DFT results

NiPtTe2 [R3m] | MACE-MPA-0 (machine-learned potential) | ΔEf -0.3 eV atom⁻¹